{"formula": "a single Pd adatom on Nb(110)", "xc": "r2SCAN+rVV10", "remark": "this method missed its lab check on metal adatoms", "adsorption energy from the free atom (negative if bound) [eV]": -5.022}
{"formula": "isolated Al adatom on monolayer WS2 under 1.5% biaxial tensile strain", "xc": "r2SCAN+rVV10", "remark": "this method missed its lab check on metal adatoms; may depend on the cell and k-mesh", "adsorption energy from the free atom (negative if bound) [eV]": -1.217}